Calculated properties

HSE06 + spin-orbit coupling predicts that conduction electrons in SrO$_3$ (#41) has a maximum S²σ/τ at 300 K of 4.6 ×10¹⁰ W/(m K² s), a maximum S²σ/τ at 600 K of 13 ×10¹⁰ W/(m K² s) and a maximum S²σ/τ at 900 K of 28 ×10¹⁰ W/(m K² s).
r2SCAN + spin-orbit coupling gives conduction electrons in ZnTiO$_3$ (#167) a maximum S²σ/τ at 300 K of 41 ×10¹⁰ W/(m K² s), a maximum S²σ/τ at 600 K of 76 ×10¹⁰ W/(m K² s) and a maximum S²σ/τ at 900 K of 96 ×10¹⁰ W/(m K² s).
r2SCAN + spin-orbit coupling gives AgP$_3$S$_6$ (#13) an intrinsic carrier concentration at 900 K of 3.6e+15 cm⁻³.
r2SCAN+rVV10 gives C2H6N4NaO4P (C2/c) a vibrational contribution to the free energy at 50 K of 184 meV atom⁻¹, a vibrational contribution to the free energy at 100 K of 183 meV atom⁻¹, a vibrational contribution to the free energy at 200 K of 177 meV atom⁻¹, a vibrational contribution to the free energy at 298 K of 166 meV atom⁻¹, a vibrational contribution to the free energy at 600 K of 110 meV atom⁻¹ and a vibrational contribution to the free energy at 1000 K of -5 meV atom⁻¹.
r2SCAN+rVV10 gives BaSb$_2$S$_4$ (#14) (absolute temperature 300 K) a phonon thermal conductivity of 0.67 W/m·K, an isotopically pure κ$_{ph}$ of 0.67 W/m·K, a lattice thermal conductivity at a grain size of 100 nm of 0.58 W/m·K, a lattice contribution to the thermal diffusivity of 0.46 mm²/s, an isochoric heat capacity Cv of 1.46 MJ/(m³ K) and a heat-capacity-weighted anharmonic phonon linewidth as a percentage of frequency of 4.2.
r2SCAN+U and HSE06 predicts that double perovskite Bi$_2$FeCrO$_6$ has a wavenumber of the highest-lying longitudinal polar phonon of 677 cm⁻¹.
r2SCAN meta-GGA predicts that Y$_2$(CN$_2$)$_3$ (#12) has a static dielectric constant κ of 11.
r2SCAN + spin-orbit coupling predicts that conduction electrons in Pb$_4$Zr$_3$TiO$_{12}$ (#107) has a Seebeck coefficient at 900 K and a carrier concentration of 1e+18 cm⁻³ of -512 μV/K, a Seebeck coefficient at 900 K and a carrier concentration of 1e+19 cm⁻³ of -316 μV/K, a Seebeck coefficient at 900 K and a carrier concentration of 1e+20 cm⁻³ of -141 μV/K and a Seebeck coefficient at 900 K and a carrier concentration of 1e+21 cm⁻³ of -56 μV/K.